crystal & symmetry & system & theory & germanium Bader net charge at a total defect charge of +4 [e] & germanium Bader net charge at a total defect charge of +2 [e] & germanium Bader net charge at a total defect charge of 0 [e] & germanium Bader net charge at a total defect charge of -1 [e] \\
\hline
zinc-blende CdS & F-43m & Ge on S's site & r2SCAN & 0.82 & 0.38 & -0.31 & -0.42 \\